First-principles data

According to LDA against the same mixture, Ba2La3As4 (space group R-3m) (compare: mixture) has a formation energy with respect to competing phases (LDA) of 35 meV per atom.
According to LDA against the same mixture, Al17Mo4S32 (space group R3m) (compare: mixture) has a formation energy with respect to competing phases (LDA) of -35 meV per atom.